| formula | symmetry | functional | result |
|---|---|---|---|
| trigonal ZrTaGaC | #164 | MACE-MPA-0 (machine-learned potential) | G_VRH 89.50 GPa; modulus of elasticity (Hill average) 223.5 GPa; elastic modulus C11 268.7 GPa; elastic modulus C12 93.87 GPa; elastic modulus C13 95.97 GPa; elastic modulus C33 228.6 GPa |
| rhombohedral Zr₃Se₂S | #155 | PBEsol | G_VRH 84.27 GPa; modulus of elasticity (Hill average) 210.0 GPa; highest Gamma-point phonon wavenumber of the calculated cell 302.5 cm^-1; mixing enthalpy with respect to P6̄m2 ZrS and P6̄m2 ZrSe 19.61 meV atom⁻¹; Poisson's ratio from the Hill-averaged bulk and shear moduli 0.246; polycrystalline longitudinal sound velocity 6.037 km/s |
| rhombohedral Ti₂CuAl₃ | #166 | MACE-MPA-0 (machine-learned potential) | G_VRH 75.77 GPa; modulus of elasticity (Hill average) 188.7 GPa; elastic modulus C11 221.2 GPa; elastic modulus C12 60.39 GPa; elastic modulus C13 79.32 GPa; elastic modulus C33 233.3 GPa |
| hexagonal Ba₂Zn₂SiGe | #187 | PET-MAD-S 1.6 (machine-learned potential) | G_VRH 33.27 GPa; modulus of elasticity (Hill average) 80.95 GPa; elastic modulus C11 100.5 GPa; elastic modulus C12 18.57 GPa; elastic modulus C13 28.46 GPa; elastic modulus C33 77.39 GPa |
| TaNi2B2 | I4/mmm | SevenNet-l3i5 (machine-learned potential) | G_VRH 101.1 GPa; modulus of elasticity (Hill average) 268.9 GPa; elastic modulus C11 377.8 GPa; elastic modulus C12 195.4 GPa; elastic modulus C13 215.3 GPa; elastic modulus C33 355.2 GPa |
| tetragonal MgIr₂Ga | #123 | PET-OMat-S (machine-learned potential) | G_VRH 97.37 GPa; modulus of elasticity (Hill average) 249.0 GPa; elastic modulus C11 323.5 GPa; elastic modulus C12 107.8 GPa; elastic modulus C13 131.4 GPa; elastic modulus C33 298.6 GPa |
| BaCaO2 | P63/mmc | MACE-MPA-0+D3(BJ) (machine-learned potential) | G_VRH 48.83 GPa; modulus of elasticity (Hill average) 123.1 GPa; elastic modulus C11 143.0 GPa; elastic modulus C12 57.01 GPa; elastic modulus C13 47.67 GPa; elastic modulus C33 184.3 GPa |
| ZnInGaSnN4 | Pm | PET-OMat-S (machine-learned potential) | G_VRH 68.02 GPa; modulus of elasticity (Hill average) 173.7 GPa; highest Gamma-point phonon wavenumber of the calculated cell 630.0 cm^-1; mixing enthalpy with respect to Pmm2 ZnGa₂SnN₄ and Pmm2 ZnIn₂SnN₄ 6.676 meV atom⁻¹; Poisson's ratio from the Hill-averaged bulk and shear moduli 0.277; polycrystalline longitudinal sound velocity 5.906 km/s |
| triclinic Co₃Nb₂O₈ | #2 | SevenNet-l3i5 (machine-learned potential) | G_VRH 44.52 GPa; modulus of elasticity (Hill average) 119.4 GPa; Poisson's ratio from the Hill-averaged bulk and shear moduli 0.341; polycrystalline longitudinal sound velocity 5.811 km/s; transverse elastic wave velocity in the polycrystal 2.852 km/s; Debye temperature from elastic wave velocities 423.1 K |
| monoclinic In₄N₃P | #8 | PBEsol | G_VRH 39.72 GPa; modulus of elasticity (Hill average) 105.9 GPa; Poisson's ratio from the Hill-averaged bulk and shear moduli 0.333; H_V (empirical estimate) 5.997 GPa; polycrystalline longitudinal sound velocity 5.035 km/s; transverse elastic wave velocity in the polycrystal 2.521 km/s |
| trigonal ordered MoAs₁.₇₅P₀.₂₅ | #156 | PET-OMAD-S (machine-learned potential) | G_VRH 36.49 GPa; modulus of elasticity (Hill average) 97.70 GPa; highest Gamma-point phonon wavenumber of the calculated cell 416.5 cm^-1; mixing enthalpy with respect to P6̄m2 MoAs₂ and P6̄m2 MoP₂ 0.820 meV atom⁻¹; Poisson's ratio from the Hill-averaged bulk and shear moduli 0.339; polycrystalline longitudinal sound velocity 4.572 km/s |
| monoclinic NaAlS₂ | #15 | PBEsol | G_VRH 15.38 GPa; modulus of elasticity (Hill average) 38.01 GPa; highest Gamma-point phonon wavenumber of the calculated cell 497.4 cm^-1; Poisson's ratio from the Hill-averaged bulk and shear moduli 0.235; polycrystalline longitudinal sound velocity 4.471 km/s; transverse elastic wave velocity in the polycrystal 2.631 km/s |
| Sr2RuH6 | Fm-3m | PBEsol | G_VRH 33.43 GPa; modulus of elasticity (Hill average) 82.75 GPa; elastic modulus C11 107.3 GPa; elastic modulus C12 25.21 GPa; elastic modulus C44 29.12 GPa |
| CsCl-type IrGa | #221 | PBEsol | G_VRH 54.93 GPa; modulus of elasticity (Hill average) 153.3 GPa; elastic modulus C11 291.3 GPa; elastic modulus C12 222.2 GPa; elastic modulus C44 74.91 GPa; Poisson's ratio from the Hill-averaged bulk and shear moduli 0.396 |
| RbKCa2P2 | P4mm | PET-OMat-S (machine-learned potential) | G_VRH 10.30 GPa; modulus of elasticity (Hill average) 26.92 GPa; elastic modulus C11 46.92 GPa; elastic modulus C12 5.52 GPa; elastic modulus C13 16.48 GPa; elastic modulus C33 38.55 GPa |
| tetragonal NiCo₂Pt | #123 | SevenNet-l3i5 (machine-learned potential) | G_VRH 95.93 GPa; modulus of elasticity (Hill average) 252.1 GPa; elastic modulus C11 292.4 GPa; elastic modulus C12 198.0 GPa; elastic modulus C13 176.2 GPa; elastic modulus C33 353.2 GPa |
| monoclinic MgGeSb₂O₈ | #12 | MACE-MPA-0+D3(BJ) (machine-learned potential) | G_VRH 36.26 GPa; modulus of elasticity (Hill average) 93.71 GPa; Poisson's ratio from the Hill-averaged bulk and shear moduli 0.292; polycrystalline longitudinal sound velocity 4.859 km/s; transverse elastic wave velocity in the polycrystal 2.632 km/s; Debye temperature from elastic wave velocities 377.9 K |
| trigonal BaSr₂Sb₂ | #164 | PET-OMAD-S (machine-learned potential) | G_VRH 13.40 GPa; modulus of elasticity (Hill average) 34.61 GPa; elastic modulus C11 56.40 GPa; elastic modulus C12 22.93 GPa; elastic modulus C13 23.57 GPa; elastic modulus C33 24.36 GPa |
| Sr4H5F3 | P-43m | PET-OMAD-S (machine-learned potential) | G_VRH 25.19 GPa; modulus of elasticity (Hill average) 64.27 GPa; highest Gamma-point phonon wavenumber of the calculated cell 921.0 cm^-1; mixing enthalpy with respect to Fm3̄m SrF₂ and Fm3̄m SrH₂ 8.787 meV atom⁻¹; Poisson's ratio from the Hill-averaged bulk and shear moduli 0.276; polycrystalline longitudinal sound velocity 4.779 km/s |
| trigonal Ga₃AlN₂P₂ | #156 | PET-OMat-S (machine-learned potential) | G_VRH 58.74 GPa; modulus of elasticity (Hill average) 148.6 GPa; elastic modulus C11 185.1 GPa; elastic modulus C12 63.18 GPa; elastic modulus C13 55.81 GPa; elastic modulus C33 232.6 GPa |
| tetragonal NiCu₆Zn | #123 | MACE-MPA-0 (machine-learned potential) | G_VRH 49.03 GPa; modulus of elasticity (Hill average) 130.6 GPa; elastic modulus C11 218.2 GPa; elastic modulus C12 54.57 GPa; elastic modulus C13 115.2 GPa; elastic modulus C33 160.1 GPa |
| MgZrIrAl | F-43m | PET-MAD-S 1.6 (machine-learned potential) | G_VRH 59.35 GPa; modulus of elasticity (Hill average) 155.0 GPa; elastic modulus C11 177.9 GPa; elastic modulus C12 110.1 GPa; elastic modulus C44 86.31 GPa; Poisson's ratio from the Hill-averaged bulk and shear moduli 0.305 |
| TiNb2TaC4 | Pmmm | PET-MAD-S 1.6 (machine-learned potential) | G_VRH 170.8 GPa; modulus of elasticity (Hill average) 414.4 GPa; Poisson's ratio from the Hill-averaged bulk and shear moduli 0.213; polycrystalline longitudinal sound velocity 7.311 km/s; transverse elastic wave velocity in the polycrystal 4.415 km/s; Debye temperature from elastic wave velocities 654.3 K |
| orthorhombic Ni₅Ge | #65 | MACE-MPA-0 (machine-learned potential) | G_VRH 74.09 GPa; modulus of elasticity (Hill average) 196.8 GPa; Poisson's ratio from the Hill-averaged bulk and shear moduli 0.328; polycrystalline longitudinal sound velocity 5.667 km/s; transverse elastic wave velocity in the polycrystal 2.865 km/s; Debye temperature from elastic wave velocities 427.1 K |